First-principles data

formula; system; method; remark; Bader partial charge on the reacting O atom in the transition-state structure [e]; Bader partial charge on the reacting H atom in the transition-state structure [e]; Bader partial charge on the reacting Si atom in the transition-state structure [e]; Bader partial charge on the reacting Cl atom in the transition-state structure [e]
amorphous SiO2 with 4.1 OH per nm²; "reaction O-H* + Si2Cl6 → O-Si(SiCl3)Cl2* + HCl at a full inhibitor layer of (dimethylamino)trimethylsilane (bound by SiMe3(NMe2) + H* → SiC3H9* + C2H7N; 2.8 per nm²), less one molecule per cell,, 1.45 nm² cell"; r2SCAN+rVV10; "one patch of a glass that a learned potential made; the slab has a lower form"; -1.57; 0.59; 2.25; -0.63